First-principles data

At the PBE0-D3(BJ)/SMD//B3LYP-D4 level, the aqueous cleavage of the Si-O bond of SiF2-O in the ring SiF2O(SiH2O)4 (a cluster model of SiO2) by HF2⁻ (plus 3 explicit H2O, etchant conc. 1 M, proceeding associatively) (remark: this method missed its lab check) shows a ΔG(TS4) vs. separated reactants (Si–O cleavage, 25 °C) of 12.2 kJ/mol and a G(product complex) − G(separated reactants) at 25 °C of -5.1 kJ/mol.
According to rev-vdW-DF2, CHCHO(a) → HCO(a) + CH(a) on the molybdenum (321) surface (remark: this method missed its lab check) has an ETS − EIS, with the adsorbed reactant as initial state of 0.91 eV.
At the DD-r2SCAN level, interstitial Rh in beta-Si3N4 (P63/m) (net spin 1 μB at charge +2 and 2 μB at charge +1) shows a total mass-weighted distortion ΔQ (+2/+1) of 1.55 amu^½ Å and a maximum atomic displacement between charge states +2 and +1 of 0.17 Å.
According to PBE0-D3(BJ)//ωB97X-D3(BJ), the gas-phase dissociation SnH2(py) → SnH(py) + H (py: pyridine) (remark: not checked against measurements) has a bond strength (BDE, 0 K) of 2.56 eV.